With r²SCAN+rVV10, we obtain for (cyclopentadienyl)tris(dimethylamido)hafnium adsorbed on a full inhibitor layer of trichloro(propyl)silane (bound by Si(nPr)Cl3 → SiC3H7* + 3 Cl*; 1.3 per nm²), less one molecule per cell, on clean W(110) surface (simulation cell cross-section 1.48 nm²) (remark: the inhibitors move aside, over an unknown barrier) a minimum interatomic distance between N of the adsorbed molecule and W of the substrate surface of 2.28 Å, a minimum interatomic distance between Hf of the adsorbed molecule and W of the substrate surface of 3.03 Å, a height of the precursor Hf atom above the topmost heavy atom of the undisturbed layer of -1.4 Å and an adsorbate net charge from Bader analysis of -0.38 e.